First-principles data

We ran DFT-PBEsol on Ag replacing Cd (site 1 of 3) in Cd3Mg2S6Zn (P3m1, #156) (substituted fraction x = 1/12) and found that its ΔE_sub is 1.98 eV. We ran DFT-PBEsol on Pt replacing Ni in Nb3Ni (Pm-3n, #223) (substituted fraction x = 1/8) and found that its ΔE_sub is -1.37 eV. When Te replacing Sb in AsGaInSb (P222_1, #17) (substituted fraction x = 1/8) is calculated with DFT-HSE06 (remark: doubtful: it includes the strain energy of another functional's geometry), the ΔE_sub is 0.18 eV. When Mo substituting for Ta in TaNbW6 (P4/mmm) (1 in 4) is calculated with DFT-PBEsol, the ΔE_sub is 0.24 eV. When Gd replacing Sc (8-fold site) in Sc5Si3 (P6_3/mcm, #193) (substituted fraction x = 1/20) is calculated with PET-OMat-S (machine-learned potential), the ΔE_sub is 0.68 eV. We ran DFT (LDA) on Bi replacing Sn in O3SnTi (Pm, #6) (substituted fraction x = 1/6) (remark: doubtful: it includes the strain energy of another functional's geometry) and found that its ΔE_sub is 1.20 eV. We ran r2SCAN+SOC on Zn replacing In (site 1 of 2) in In3Pd12Sn (P4/mmm, #123) (substituted fraction x = 1/6) (remark: doubtful: it includes the strain energy of another functional's geometry) and found that its ΔE_sub is 0.75 eV. We ran DFT-r2SCAN on Cd replacing In in Ba2InO6Ru (Fm-3m, #225) (substituted fraction x = 1/4) (remark: not the ground state) and found that its ΔE_sub is 2.25 eV.